First-principles data

Q: What does r2SCAN + SOC give for Hf2Si (space group I4/mcm) (remark: not checked against measurements)?
A: The a-axis ρ₀λ figure of merit in the constant-mean-free-path approximation is 31.9 ×10⁻¹⁶ Ω m², the (ρ₀λ)_c, constant mean free path is 12.3 ×10⁻¹⁶ Ω m² and the direction-averaged ρ₀λ product (constant mean free path approximation) is 20.8 ×10⁻¹⁶ Ω m².

Q: What does HSE06-D3(BJ)//r2SCAN+rVV10 give for the reaction O-H* + SiH3(NSi2H6) → O-SiH3* + disilazane on methylated a-SiO₂ representing SiOCH, with surface densities of 2.8 nm⁻² for Si-CH₃ and 1.4 nm⁻² for OH (1.45 nm² cell) (remark: r2SCAN+rVV10 missed its lab check on barriers; one patch of a glass that a learned potential made; the slab may have a lower form)?
A: The Ea from the adsorbed state is 1.04 eV and the ETS relative to the separated reactants is 0.31 eV.

Task: estimate the DFT-r2SCAN result for magnesium at the hafnium position in baddeleyite-type HfO₂ (net spin 0 μB at charge 0 and 1 μB at charge -1) (remark: one charge is never the lowest (negative U); the host also self-traps holes; such energies were too low in their lab check).
Answer: vertical photoionization energy for hole emission from charge state 0 4.54 eV

Task: estimate the rev-vdW-DF2 result for cyclo-CH₂CH₂CH₂CH₂CH₂CH₂ adsorbed on Mo(321) (remark: this method missed its lab check).
Answer: ΔE_ads (negative for stable adsorption) -0.70 eV and formation energy w.r.t. CH₄(g) + H₂(g) 3.12 eV